First-principles data

According to HSE06//r²SCAN+rVV10, OH-terminated a-Al₂O₃ with 0.9 HF/nm² adsorbed (rearranged structure) (in-plane supercell area: 1.11 nm2) (remark: a rebuilt layer, which a real surface needn't reach; one patch of a glass that a learned potential made) has an E_vac(modified) − E_vac(unmodified), each relative to the potential deep in the slab of 0.09 eV.

At the ωB97M-V//ωB97X-D3(BJ) level, the gas-phase dissociation SiMe3(dmp)⁺ (rearranged) → SiMe2(dmp)⁺ + CH3 (dmp: 3-dimethylaminopropyl) (remark: not checked against measurements) shows an E_diss at 0 K of 0.24 eV.

At the rev-vdW-DF2 level, the elementary step Ti(NH)F₂* → TiF₂* + NH* on TiN(100) with mixed N/Ti termination (remark: this method puts whole depositions too far uphill) shows a surface reaction energy ΔE, each adsorbate in its own cell of 1.77 eV.

According to ωB97M-V/C-PCM//B3LYP-D4, Ta–O bond cleavage in TaO(OH)₂-OTaO(OH)₂ (Ta₂O₅ cluster model) by acetic acid in aqueous solution (plus 3 explicit H2O, etchant conc. 1 M, route beginning with attachment of the incoming group to the metal) (remark: this method missed its lab check; includes the metal's uptake of water; the metal may hold too few waters; forms with a further bridge, which can be much lower, were left out) has a Gibbs energy ΔG of the post-reactive complex relative to the reactants at infinite separation (25 °C) of -91.0 kJ/mol.

At the rev-vdW-DF2//r²SCAN+rVV10 level, the reaction OH(surface) + HF(g) → F(surface) + H2O(g) on hydroxylated monoclinic HfO2(001), with 7.6 bridging OH per nm², after replacing 3.8 OH per nm² by F (1.05 nm² cell) (remark: not checked against measurements) shows an average ΔE of reaction over the coverage range from zero to the present coverage of -0.42 eV and a ΔEr averaged over the coverage interval starting at 1.9 nm⁻² and ending at this coverage of -0.41 eV.

At the HSE06 on r²SCAN geometries level, an O atom (bonded to 3 Ga; 3.87 Å from the defect) at an O vacancy (charge 0; the missing O was bonded to 3 In; nearest metals In at 1.8 Å, In at 2.0 Å, In at 2.6 Å, Ga at 3.4 Å and Ga at 4.0 Å) in amorphous indium gallium zinc oxide with an atomic ratio of In:Ga:Zn = 1:2:1 (remark: such values missed their lab check; a learned potential made the glass; includes a lasting rearrangement of the glass) shows an oxygen-17 quadrupolar coupling C_Q of 6.24 MHz.

At the B2GP-PLYP-D3(BJ)//ωB97X-D3(BJ) level, the reaction AlH₂(AsH₃)(g) → AlH₂(g) + AsH₃(g) (remark: not checked against measurements) shows a BDE(0 K) of 0.45 eV.

At the HSE06-D3(BJ)//r²SCAN+rVV10 level, the reaction Cr* + AlCl3(g) → [1 Al in Cr's place]* + CrCl3(g) at a top Cr atom (originally bonded to 5 O) on unpassivated Cr₂O₃(01-12) surface (in-plane supercell area: 1.32 nm2) (remark: not checked against measurements) shows a reaction energy of the conversion of 0.14 eV.

According to PBE0-D3(BJ)//ωB97X-D3(BJ), gaseous Ta(SH)3 (name: tris(sulfanyl)tantalum) (remark: not checked against measurements; a ground state's spin is unsure; the neutral has a lower form) has an IP_vert of 7.68 eV, an adiabatic ionisation energy of 6.96 eV, a vertical EA of 1.14 eV and an EA_ad (rearranged anion structure) of 3.35 eV.

At the TASK level, a Si dangling bond (three Si back bonds) near the interface of Hf₀.₅Zr₀.₅O₂/SiO₂/Si(001) (depth 0.6 Å in the Si, upper (001) face against SiO₂, interface 1) (remark: one site in one model; the same calculation in HSE06 failed its lab check) shows an effective correlation energy U (negative for negative-U behavior), charge state 0 of 0.84 eV.

At the r²SCAN+rVV10 level, a slab model of the cubic ZrO₂ (110) surface (Fm-3m, free-standing, 3 cation layers) (both faces clean, not allowed to lower its symmetry) (remark: not checked against measurements; keeps its phase only while its symmetry is held) shows an interlayer separation Δz between cation planes 1 and 2 (plane 1 at the surface, two-face average) of 1.633 Å.

At the HSE06 on r²SCAN geometries level, an O atom (bonded to 1 In, 1 Ga and 1 Zn; 3.01 Å from the defect) at an O vacancy holding two H (charge 0; as two H on metals; the missing O was bonded to 2 In and 1 Ga; nearest metals Ga at 1.8 Å, In at 2.3 Å, In at 2.4 Å, Ga at 3.2 Å and Ga at 3.4 Å) in a-InGaZnO₄ at a low density of 5.24 g/cm³ (remark: such values missed their lab check; a learned potential made the glass) shows an oxygen-17 quadrupolar coupling C_Q of 5.59 MHz.

At the RPBE//rev-vdW-DF2 level, the reaction H2* + Cl* → HCl* + H* on Ir(111) precovered with 5.8 I per nm² (periodic surface cell of 1.03 square nanometres) (remark: not checked against measurements; an adsorbed state may be short-lived; only a state on top of the layer, and a chemisorbed one may have been missed) shows a surface reaction energy ΔE, each adsorbate in its own cell of -0.14 eV.

According to HSE06 on r²SCAN geometries, a Ga atom (bonded to 4 O; 2.86 Å from the defect) at an O vacancy holding one H (charge +1; as H on metal; the missing O was bonded to 3 In and 1 Ga; nearest metals In at 2.0 Å, In at 2.2 Å, In at 2.3 Å, Ga at 2.9 Å and In at 3.7 Å) in amorphous In-Ga oxide (In:Ga = 3:1) (remark: such values missed their lab check; a learned potential made the glass) has a NQCC C_Q for Ga-71 of 13.6 MHz.

According to DFT-PBEsol, Ti-substituted Pca2₁ ZrO₂, 6.25% of cation sites ((001) thin film, in-plane biaxial strain -3%, one Zr₃₀Ti₂O₆₄ quasirandom supercell, homogeneous ferroelectric switching with the path passing through the tetragonal polymorph) (remark: the same calculation in r2SCAN+rVV10 missed its lab check; real films switch at far lower fields) has an intrinsic coercive field from the maximum slope of the switching path, forward of 12.6 MV/cm and an intrinsic coercive field for backward switching, from the steepest slope of the energy path of 12.7 MV/cm.

According to ωB97M-V//ωB97X-D3(BJ), gaseous Mo(C2H4)(CO)3⁺ (doublet, cation of: tricarbonyl(ethylene)molybdenum) has a relative electronic energy of the quartet state (doublet = 0) of 0.23 eV.

According to r²SCAN+rVV10//PBE0-D3(BJ), the gas-phase reaction Al(CH3CH(CH2)CH3)2(acac) → AlH(CH3CH(CH2)CH3)(acac) + CH3C(CH2)CH3 (acac: acetylacetonate) (remark: the same calculation in ωB97M-V missed its lab check) has a reaction enthalpy at 298 K of 107.6 kJ/mol.

At the DFT (r2SCAN) level, Mo_Ir at the (110) APB in IrAl (Pm-3m, No. 221) (fault vector 1/2[1-11], slid laterally off the ideal configuration) shows a distance between molybdenum and its closest atom, for Mo on the site nearest the fault plane of 2.595 Å, a net atomic charge of Mo from Bader analysis, far from the fault of -1.80 e, a Mo nearest-neighbour distance far from the fault plane of 2.561 Å and a relaxation volume far from the fault of 1.7 Å^3.

According to ωB97M-V//ωB97X-D3(BJ), the gas-phase dissociation SbMe2(SMe)⁻ → SbMe(SMe) + CH3⁻ (remark: not checked against measurements) has an E_diss at 0 K of 2.39 eV.

At the r²SCAN+rVV10 level, the fcc Cu(111) / one sheet of graphene / fcc Cu(111) junction (listed from the bottom up, strained by up to 1.3%, close-packed rows parallel, the two leads aligned, taking the sheet's zigzag rows) (remark: an idealized interface) shows a net Bader charge of the lower Cu normalized to interface area of 0.2 e/nm², a net Bader charge per area of the graphene of -0.4 e/nm² and a net Bader charge per unit area of the upper Cu of 0.2 e/nm².

According to a collision-limit estimate on r²SCAN-D4//PBE0-D3(BJ), the gas-phase reaction VI → V + I (remark: not checked against measurements; a ground state's spin is unsure) has a log10 k∞ (s⁻¹), upper bound, 200 °C of -23.7, a log10 k∞ (s⁻¹), upper bound, 300 °C of -17.1 and a log10 k∞ (s⁻¹), upper bound, 400 °C of -12.4.

At the scalar-relativistic ωB97M-V level, an isolated neutral H–Mg atom pair (collision: head-on, energy: CM frame, electronic state: lowest found) (remark: not checked against measurements) shows a minimum interatomic separation R_min in a collision at 1 eV of 1.209 Å, a minimum interatomic separation R_min in a collision at 3 eV of 1.084 Å, a minimum interatomic separation R_min in a collision at 10 eV of 0.861 Å, a minimum interatomic separation R_min in a collision at 30 eV of 0.593 Å, a minimum interatomic separation R_min in a collision at 100 eV of 0.3437 Å and a minimum interatomic separation R_min in a collision at 300 eV of 0.2044 Å.

According to RPBE//rev-vdW-DF2, the surface reaction CH₃C(CH₂)C(CH₃)CHO(ads) + O(ads) → CH₃C(CH)C(CH₃)CHO(ads) + OH(ads) on Ru(10-15) has a barrier height from the separately adsorbed reactants of 2.00 eV.

At the PBEsol ΔSCF on r²SCAN+rVV10 geometries level, an S atom (in OS; bonded to O, and to Co and Si of the surface) of reacted SOCl2 (split into OS (on Co and Si) and 2 × Cl (on Co and Si)) on Si-terminated bare CoSi₂(111) surface (outermost trilayer Si-Co-Si) (adsorption density 0.91 nm⁻²) (remark: not checked against measurements; other products may be lower) shows a work-function-corrected S 2p3/2 binding-energy shift (φ of the adsorbate-free surface added) relative to S coordinated by O and 2 Cl in the free SOCl₂ molecule of -5.88 eV.